formula, method, remark, thermochemical threshold energy at 0 K [eV]
gas-phase dissociative ionization e⁻ + BMe2(OtBu) → BMe2 + OtBu⁺ (rearranged) + 2 e⁻, B2GP-PLYP-D3(BJ)//ωB97X-D3(BJ), not checked against measurements, 11.59
gas-phase dissociative electron attachment e⁻ + SiH3(OtBu) → SiH3⁻ + OtBu, B2GP-PLYP-D3(BJ)//ωB97X-D3(BJ), not checked against measurements, 3.52
gas-phase dissociative electron attachment e⁻ + Ru(CO)(PMe3) → Ru(PMe3)⁻ + CO, PBE0-D3(BJ)//ωB97X-D3(BJ), not checked against measurements; a ground state's spin is unsure, 1.94
appearance of O⁺ from gaseous IrOBr3 under electron impact (co-products: IrBr3 + 2 e⁻), ωB97M-V//ωB97X-D3(BJ), not checked against measurements, 17.59
gas-phase ion-pair formation e⁻ + Al(iPr)Cl2 → AlCl2⁻ + iPr⁺ + e⁻, ωB97M-V//ωB97X-D3(BJ), not checked against measurements, 8.01
gas-phase ion-pair formation e⁻ + TeH(NHMe) → Te(NHMe)⁺ + H⁻ + e⁻, ωB97M-V//ωB97X-D3(BJ), not checked against measurements; a ground state's spin is unsure; spin-contaminated, 9.55
the gas-phase dissociative electron attachment e⁻ + RuMe4 → RuMe3 + CH3⁻, CCSD(T)//ωB97X-D3(BJ), not checked against measurements, 2.63
gas-phase dissociative electron attachment e⁻ + TaCl4(StBu) → TaCl4⁻ + StBu, r2SCAN-D4//ωB97X-D3(BJ), not checked against measurements; a ground state's spin is unsure, 1.09
electron-attachment-induced cleavage of vapor-phase ClOF into neutral ClF and the atomic oxygen anion, PBE0-D3(BJ)//ωB97X-D3(BJ), not checked against measurements, 0.42
gas-phase dissociative electron attachment e⁻ + ScMe3 → ScMe2 + CH3⁻, PBE0-D3(BJ)//ωB97X-D3(BJ), not checked against measurements, 2.87
gas-phase dissociative ionization e⁻ + Hf(tBu)Cl3 → HfCl3⁺ + tBu + 2 e⁻, B2GP-PLYP-D3(BJ)//ωB97X-D3(BJ), not checked against measurements, 10.82
the gas-phase dissociative electron attachment e⁻ + GaMeI → GaI⁻ + CH3, CCSD(T)//ωB97X-D3(BJ), not checked against measurements, 0.40